Computed values

| Compound | Space group | Method | Remark | net spin moment [μB/atom] |
|---|---|---|---|---|
| Sc4Pt3Sb4 | P-4m2, no. 115 | r2SCAN | - | 0.0 |
| Cu3AsSe2S2 | C2, no. 5 | r2SCAN | - | 0.0 |
| Cu2Nb3O10 | Pbcn, no. 60 | r2SCAN | the magnetic order is undecided | 0.2 |
| LiGe2N3 | Cmc21, no. 36 | r2SCAN | - | 0.0 |
| BaPd3S | Pm-3m, no. 221 | r2SCAN | - | 0.0 |
| PbO | P4/ncc | HSE06+D3 | - | 0.0 |
| ZnSiO2(OH)2 | C2 | r2SCAN+D4 | - | 0.0 |
| Ba2Sc2O5 | Pbcm, no. 57 | r2SCAN | - | 0.0 |
| InBi3 | I-42d, no. 122 | r2SCAN+rVV10 | - | 0.0 |
| LaAgPb2 | P4/mmm, no. 123 | r2SCAN | - | 0.0 |
| Ni6SnSb | Pmm2 | r2SCAN | - | 0.0 |
| PtGe11O24 | C2 | r2SCANh | - | 0.0 |
| Ir2Si | P4/nmm | r2SCAN | - | 0.0 |
| CsSc2Zr2N5 | R-3m, no. 166 | r2SCAN | - | 0.0 |
| Y2Ni2Si2I | I4/mmm, no. 139 | r2SCAN+rVV10 | - | 0.0 |
| ScInN2 | I41/amd | r2SCAN | - | 0.0 |
| RbLa4As2Te3 | P63/mmc, no. 194 | r2SCAN | - | 0.0 |
| enargite-type copper thiophosphate | - | HSE06 | - | 0.0 |
| SrGe7N10 | Pc, no. 7 | PBEsol | - | 0.0 |
| AuCu3-type YIn3 | - | r2SCAN | - | 0.0 |
| ordered NiGe0.5Si0.5 | Pmn21, no. 31 | r2SCAN | - | 0.0 |
| RaAcS2 | I41/amd, no. 141 | r2SCAN | - | 0.0 |
| Sr6Ti4IrNbV12O48 | P-1, no. 2 | r2SCAN | - | 0.0 |
| CdSe2O5 | P21/c, no. 14 | r2SCAN+rVV10 | - | 0.0 |